r2SCAN run on TlUF₆ in R3̄m finished: volume = 18.4 Å³ per atom
r²SCAN+U run on LaVO3 in Imma finished: formation energy = -3.26 eV per atom
r²SCAN+U run on BiUO4 in R-3m finished: net magnetic moment = 0.17 μB per atom
HSE06 run on TaRhGe in F4̄3m finished: calculated band gap = 1.73 eV